At the DFT (r2SCAN) level, Ca1 O8 Ta4 [Cm, No. 8] shows a total DOS at the Fermi energy calculated with SOC of 0.12 per eV per atom and a cohesive energy Ec including the spin-orbit interaction of 7.18 eV per atom.

At the DFT (r2SCAN) level, Li2PtH2 [Immm] shows a total DOS at the Fermi energy calculated with SOC of 0.07 per eV per atom and a cohesive energy Ec including the spin-orbit interaction of 3.13 eV per atom.

At the DFT (r2SCAN) level, Ba6 N6 O1 Os2 [R-3, No. 148] shows a total DOS at the Fermi energy calculated with SOC of 0.26 per eV per atom.

According to DFT (r2SCAN), Nb3 S6 Sn1 [P6322, No. 182] has a total DOS at the Fermi energy calculated with SOC of 0.29 per eV per atom.

At the DFT (r2SCAN) level, cubic Laves phase EuPt2 shows a total DOS at the Fermi energy calculated with SOC of 1.24 per eV per atom.

According to DFT (r2SCAN), Pd23 Pt6 Sb1 [I4/mmm, No. 139] has a total DOS at the Fermi energy calculated with SOC of 1.39 per eV per atom.

At the DFT (r2SCAN) level, Cu2 Hf1 P2 [P-3m1, No. 164] shows a total DOS at the Fermi energy calculated with SOC of 0.10 per eV per atom and a cohesive energy Ec including the spin-orbit interaction of 4.83 eV per atom.

At the DFT (r2SCAN) level, Mo1 O4 Sn1 [I41md, No. 109] shows a total DOS at the Fermi energy calculated with SOC of 0.12 per eV per atom.

At the r²SCAN+rVV10 level, AuSn2As3 [Cc] shows a total DOS at the Fermi energy calculated with SOC of 0.08 per eV per atom.

At the r²SCAN+rVV10 level, Dy6 Fe1 Te2 [P-62m, No. 189] (remark: 4f levels left out) shows a total DOS at the Fermi energy calculated with SOC of 0.78 per eV per atom.